Simulation summary

A neutral Te vacancy (V(Te)) (next to 1 Mo and 2 Re) in MoReS2Te2 (space group Imm2) (24-atom cell, from the pure elements) was studied in AM05 (remark: doubtful: it includes the strain energy of another functional's geometry), where its formation energy E_f equals 2.43 eV.